Simulation summary

Crystal  Symmetry  Case  Theory  ΔE_sub [eV]
ordered Sn0.25Ge0.75  R3m, rhombohedral  substitutional As impurity at the Ge site (next to 1 Ge and 3 Sn), substitution level 1/21  GGA-PBEsol  0.19